Calculated properties

Calculations on monoclinic Ga2S3 (-0.5% uniaxial strain parallel to [010]) with DFT-HSE06 yield a lowest optical phonon at the zone centre (negative if imaginary) of 73.10 cm⁻¹.

Calculations on Pb6SSe3Te2 in Pmm2 with SOGGA yield a volume of 29 Å³/atom.

Calculations on Nb2CSi in P63/mmc with PET-OMAD-S (machine-learned potential) yield a volume of 14 Å³/atom.

Calculations on Cu2Si in Immm with DFT-r2SCAN yield a resistivity at 300 K of 9 μΩ cm.

With DFT-PBEsol, we obtain for ScGaAl2N4 in P4mm an elastic constant C13 of 154.0 GPa, an elastic constant C33 of 391.3 GPa, an elastic constant C44 of 213.2 GPa, a Poisson's ratio (Hill average) of 0.202, a longitudinal speed of sound in a polycrystal of 9.616 km/s and a transverse speed of sound in a polycrystal of 5.876 km/s.

Calculations on SrTa2O6 in C2/m, No. 12 ([100]–[010] shear strain: +1.2%) with r2SCAN+D3(BJ)+SOC yield a theoretical band gap of 4.7 eV. When unstrained SrTa2O6 (orthorhombic, Pnma) is measured, the band gap is 4.4 eV.

Calculations on IrRuO4 in Cmmm, No. 65 (m/n superlattice, m = 1, n = 1) with DFT-PBEsol yield a resistivity at 300 K of 12 μΩ cm.

With DFT-r2SCAN, we obtain for Ag5BrI4 in I4/mmm (-2% biaxial strain in the (110) plane) a lattice constant a of 4.306 Å, a lattice constant c of 29.57 Å, a density of 6.832 g/cm³, a mean distance to the nearest neighbour of 2.905 Å, a shortest distance from Br to its first shell of neighbours of 2.839 Å and a longest distance from Br to its first shell of neighbours of 3.109 Å.